Calculations on Co3Zr2Ba2O8 [No. 139] with DFT-LDA (remark: doubtful) yield a largest on-site spin moment of 1.223 μ_B.

Calculations on spinel cadmium chromite (ferromagnetic) with SCAN yield a largest on-site spin moment of 2.878 μ_B.

Calculations on Pt4ZrSc [No. 216] with DFT (PBEsol) yield an atomic volume of 17.0 A^3/atom.

Calculations on Zn7S2Se5 [No. 160] (+2.25% strain applied along the [0001] axis) with DFT-LDA yield a strain energy of 3.733 meV/atom and a stress along the uniaxial loading direction (positive for tension) of 2.552 GPa.

With PBE+D3(BJ), we obtain for germanium diselenide [No. 164] an atomic volume of 22.2 A^3/atom.

Calculations on a sheet of MoSe2 (+3% biaxial strain in its plane) with revPBE yield a computed lowest direct bandgap of 1.149 eV.

With DFT (PBE), we obtain for CdSnO2 [No. 99] (at 6 GPa) (remark: doubtful: the gap is so narrow that the bands may be inverted) an average electron effective mass of 0.35 mₑ.

Calculations on ZrPbS3 [No. 62] ((010) biaxial strain, ε∥ = -3.6%, ε⊥ = 0) with DFT (PBE) yield a directionally averaged hole effective mass (harmonic mean) of 0.752 mₑ, a strain energy of 13.94 meV/atom and a mean in-plane normal stress in the tension-positive convention of -2.714 GPa.

With GW (G₀W₀@PBE), we obtain for TiNiSi [F-43m] (-1.2% biaxial strain in the (110) plane) a computed VBM–CBM gap of 1.05 eV.

Calculations on MnCoNi2 [Pmmm] (-1% uniaxial strain along [100]) with DFT (PBEsol) yield an atomic volume of 10.6 A^3/atom.

With HSEsol, we obtain for Y2SiGeO7 [Cm] (-3% uniaxial strain along [010]) a computed VBM–CBM gap of 6.14 eV.

Calculations on TiHfPbCaO6 [No. 113] with SCAN (remark: doubtful: it includes the strain energy of another functional's geometry) yield a formation enthalpy of -3.14 eV/atom.

With PBE+U, we obtain for FeVHo2O6 [No. 14] a formation enthalpy of -3.10 eV/atom.

Calculations on AlTlSSe [No. 160] with SevenNet-l3i5 (machine-learned potential) yield an atomic volume of 22.8 A^3/atom.

Calculations on Al2Cs2SO3 [No. 166] ((0001) biaxial strain, ε∥ = +1.5%, ε⊥ = 0) with DFT-LDA yield a directionally averaged hole effective mass (harmonic mean) of 1.820 mₑ.

Calculations on LaCd4Ba [No. 216] (+0.75% strain applied along the [001] axis) with DFT (PBEsol) yield a mean density of states in a window of roughly ±0.2 eV centred on EF of 0.687 states/eV per atom, a strain energy of 0.193 meV/atom and a stress along the uniaxial loading direction (positive for tension) of 0.452 GPa.